* triclinic C14H8Br6 [P-1, #2]: hybrid DFT (HSE06) computed VBM–CBM gap 3.2 eV
* trigonal AlInPt4Sc2 [P-3m1, #164]: DFT (r2SCAN) Sc 3d electron count per atom (filled states) 1.7, normalized first moment of the occupied Sc 3d projected density of states about E_F -2.54 eV, Pt 5d electron count per atom (filled states) 9.0, normalized first moment of the occupied Pt 5d projected density of states about E_F -3.56 eV, In 5s electron count per atom (filled states) 1.2, normalized first moment of the occupied In 5s projected density of states about E_F -6.37 eV